Calculated properties

We ran rev-vdW-DF2 on the reaction CH2CCH2* → CH2CCH* + H* on N-terminated ε-TaN(10-11) and found that its d(C–H) at the transition state for the bond being cleaved is 1.64 Å, its ν‡ (magnitude of the imaginary frequency, fixed slab) is 866 1/cm, its Q_ads^TS (Bader, net) is -1.57 e and its ΔZPE‡ (forward) is -0.11 eV.
When t-phase Hf0.5Zr0.5O2 (P42/nmc) with 3.12% Pb (cation-site basis) and 1.56% compensating O vacancies (O-site basis) (0 GPa, Zr16Hf15PbO63 quasirandom supercell, single configuration) is calculated with HSE06 on r²SCAN+rVV10 geometries (remark: not checked against measurements), the top of the occupied states relative to that of the polar Pca2_1 phase, anion-aligned is 0.18 eV and the anion-aligned conduction band edge, with the polar Pca21 phase's conduction band edge as zero is 0.33 eV.